DFT results

r²SCAN+rVV10 run on Ag3BrCl3 [P21/m] finished: reflectance at a wavelength of 450 nm = 7 %, reflectance at a wavelength of 550 nm = 4 %, reflectance at a wavelength of 633 nm = 27 %, reflectance at a wavelength of 650 nm = 32 %